Simulation summary

Task: estimate the r2SCAN result for NdGa₃(BO₃)₄ (R32, No. 155).
Answer: 5d orbital population per Nd atom (occupied states) 1.1, centroid of the occupied Nd 5d PDOS (E_VBM = 0) -3.10 eV, 4s orbital population per Ga atom (occupied states) 0.5, centroid of the occupied Ga 4s PDOS (E_VBM = 0) -6.70 eV, 4p orbital population per Ga atom (occupied states) 0.8 and centroid of the occupied Ga 4p PDOS (E_VBM = 0) -4.52 eV

Task: estimate the r2SCAN result for Y3RhPt2Zn3 (P-62m).
Answer: 3d orbital population per Zn atom (occupied states) 10 and occupied Zn 3d band center relative to the Fermi level -7.31 eV

Q: What does r2SCAN+rVV10 give for SbOF₃ (Imma, No. 74)?
A: The 5s orbital population per Sb atom (occupied states) is 0.7, the centroid of the occupied Sb 5s PDOS (E_VBM = 0) is -8.23 eV, the 5p orbital population per Sb atom (occupied states) is 0.9, the centroid of the occupied Sb 5p PDOS (E_VBM = 0) is -4.99 eV, the 2p orbital population per O atom (occupied states) is 4.9 and the centroid of the occupied O 2p PDOS (E_VBM = 0) is -1.90 eV.

Q: What does r2SCAN+rVV10 give for B₂P₂N₂Br₄Cl₆ (Cmce, No. 64)?
A: The 2p orbital population per B atom (occupied states) is 1.4, the centroid of the occupied B 2p PDOS (E_VBM = 0) is -4.27 eV, the 3p orbital population per P atom (occupied states) is 1.5, the centroid of the occupied P 3p PDOS (E_VBM = 0) is -6.63 eV, the 2p orbital population per N atom (occupied states) is 4.2 and the centroid of the occupied N 2p PDOS (E_VBM = 0) is -4.51 eV.